hybrid DFT (HSE06) run on potassium silver arsenide (K3Ag3As2) (space group R-3m) finished: formation energy from the elements = -0.41 eV per atom
DFT (r2SCAN) run on LaIr4Ge6 (space group I-42m) finished: shear modulus of elasticity = 68 GPa, Young's modulus (Y) = 178 GPa
r²SCAN+rVV10 run on SnSbSe2Cl (space group Pnma) finished: calculated energy band gap = 1.15 eV
DFT (r2SCAN) run on Cu-Cd-In compound Cu2Cd2In (space group P-3m1) finished: magnetization M = 0.00 μB per atom